r²SCAN+rVV10 run on Hg2SeS (P3m1, no. 156) finished: R(450 nm) = 29 %, R(550 nm) = 27 %, R(633 nm) = 27 %, R(650 nm) = 27 %
r²SCAN run on intermetallic SrNiZn11 (C2/m, no. 12) finished: R(450 nm) = 68 %, R(550 nm) = 68 %, R(633 nm) = 65 %, R(650 nm) = 65 %
r²SCAN run on intermetallic Pd5PtAg6 (Immm, no. 71) finished: R(450 nm) = 50 %, R(550 nm) = 57 %, R(633 nm) = 61 %, R(650 nm) = 61 %
r²SCAN run on calcium bismuth oxide (CaBi2O5) (Cmcm, no. 63) finished: R(450 nm) = 14 %, R(550 nm) = 11 %, R(633 nm) = 22 %, R(650 nm) = 28 %
r²SCAN run on CaCo2GeC (Cmcm, no. 63) finished: R(450 nm) = 48 %, R(550 nm) = 52 %, R(633 nm) = 51 %, R(650 nm) = 50 %
r²SCAN run on lanthanum mercury germanide (LaHgGe) (C2/m, no. 12) finished: R(450 nm) = 45 %, R(550 nm) = 44 %, R(633 nm) = 45 %, R(650 nm) = 45 %
r²SCAN run on Y4Pt3Ag (R-3m) finished: R(450 nm) = 32 %, R(550 nm) = 40 %, R(633 nm) = 50 %, R(650 nm) = 53 %
r²SCAN+rVV10 run on La8As3Te4Se (R-3m, no. 166) finished: R(450 nm) = 26 %, R(550 nm) = 24 %, R(633 nm) = 16 %, R(650 nm) = 14 %
r²SCAN run on lanthanum molybdenum nitride (La3Mo2N6) (I4/mmm, no. 139) finished: R(450 nm) = 36 %, R(550 nm) = 23 %, R(633 nm) = 18 %, R(650 nm) = 18 %
r²SCAN run on U2N2S (P-3m1, no. 164) finished: R(450 nm) = 24 %, R(550 nm) = 23 %, R(633 nm) = 31 %, R(650 nm) = 33 %
r²SCAN run on scandium rhodium silicide (Sc4Rh7Si6) (Im-3m, no. 229) finished: R(450 nm) = 52 %, R(550 nm) = 50 %, R(633 nm) = 55 %, R(650 nm) = 55 %
r²SCAN run on La2NiRuB2N2 (P-4m2, no. 115) finished: R(450 nm) = 39 %, R(550 nm) = 46 %, R(633 nm) = 45 %, R(650 nm) = 44 %
r²SCAN run on intermetallic PtCu2Au (P4/mmm, no. 123) finished: R(450 nm) = 55 %, R(550 nm) = 61 %, R(633 nm) = 66 %, R(650 nm) = 66 %
r²SCAN run on barium platinum antimonide (BaPt6Sb4) (I-42m, no. 121) finished: R(450 nm) = 48 %, R(550 nm) = 52 %, R(633 nm) = 53 %, R(650 nm) = 53 %
r²SCAN run on intermetallic NiRh4Ga3 (Pmmm, no. 47) finished: R(450 nm) = 50 %, R(550 nm) = 55 %, R(633 nm) = 57 %, R(650 nm) = 57 %
r²SCAN run on MnFe3 (Fm-3m) finished: R(450 nm) = 43 %, R(550 nm) = 48 %, R(633 nm) = 46 %, R(650 nm) = 47 %
r²SCAN run on titanium zinc germanide (Ti4ZnGe7) (I-4m2, no. 119) finished: R(450 nm) = 53 %, R(550 nm) = 55 %, R(633 nm) = 53 %, R(650 nm) = 53 %
r²SCAN run on intermetallic BaScGa2 (P4/mmm, no. 123) finished: R(450 nm) = 53 %, R(550 nm) = 55 %, R(633 nm) = 59 %, R(650 nm) = 58 %
r²SCAN run on cobalt zinc arsenide (CoZnAs) (P4/nmm, no. 129) finished: R(450 nm) = 36 %, R(550 nm) = 41 %, R(633 nm) = 40 %, R(650 nm) = 39 %
r²SCAN+rVV10 run on BaIn2Sb (P4mm) finished: R(450 nm) = 54 %, R(550 nm) = 51 %, R(633 nm) = 47 %, R(650 nm) = 47 %
r²SCAN run on MgCuIn2 (P4mm) finished: R(450 nm) = 85 %, R(550 nm) = 87 %, R(633 nm) = 88 %, R(650 nm) = 88 %
r²SCAN run on intermetallic TaPt9Ga2 (P4/mmm, no. 123) finished: R(450 nm) = 62 %, R(550 nm) = 61 %, R(633 nm) = 58 %, R(650 nm) = 58 %
r²SCAN run on intermetallic BaPtAl3 (I4mm, no. 107) finished: R(450 nm) = 49 %, R(550 nm) = 61 %, R(633 nm) = 67 %, R(650 nm) = 67 %
r²SCAN run on La2Pt4Al3Ge (P-4m2) finished: R(450 nm) = 50 %, R(550 nm) = 50 %, R(633 nm) = 57 %, R(650 nm) = 59 %